{"compound": "bcc iron", "system": "substitutional Si", "method": "RPBE", "on-site magnetic moment of the solute [Bohr magnetons]": -0.1, "defect-induced change in total magnetic moment [Bohr magnetons]": -1.3}
{"compound": "4H-silicon carbide", "system": "F–C complex (F_{C}–C_{Si}), in its lowest form at each charge", "method": "HSE06", "remark": "not checked against measurements", "lowest eigenvalue of the elastic dipole tensor in charge state 0 (positive for lattice expansion) [eV]": -23.6, "intermediate eigenvalue of the elastic dipole tensor in charge state 0 (positive for lattice expansion) [eV]": 2.7, "maximum eigenvalue of the elastic dipole tensor Pij for q = 0 (positive = expansive) [eV]": 9.4}
{"compound": "indium arsenide", "space_group": "No. 216", "system": "Shockley partial of 30° character, Burgers vector 1/6⟨112⟩, line along ⟨110⟩, glide plane (111), core structure: glide set, with its core atoms paired along the line, dipole array with cores 21 Å apart", "method": "r²SCAN", "remark": "not checked against measurements; the cell has little or no gap, so it may not be converged", "mean core energy of the As and In cores for a core radius of one Burgers vector [eV/Å]": 0.127, "total energy per unit length of dislocation line, E_core + Eel + ESF, As/In core average [eV/Å]": 0.310}
{"compound": "few-layer MoS₂ (N = 4, stacking order AbA BcB AbA BcB)", "system": "sites lettered from the bottom, anions in capitals, doped by two symmetric gates, carriers at 300 K, atoms held fixed, steps are vacuum above minus below, each extrapolated to the plane midway between the outermost atoms", "method": "rev-vdW-DF2 with spin-orbit coupling", "remark": "the same calculation in r2SCAN+rVV10 missed its lab check", "potential jump when doped with 3×10¹³ h⁺/cm² [mV]": -60.9, "potential jump when doped with 1×10¹³ h⁺/cm² [mV]": -68.3, "potential jump when doped with 0.3×10¹³ h⁺/cm² [mV]": -65.6, "ΔV (undoped) [mV]": -62.9, "potential step at an n-type carrier density of 0.3×10¹³ cm⁻² [mV]": -63.3, "potential step at an n-type carrier density of 1×10¹³ cm⁻² [mV]": -58.1}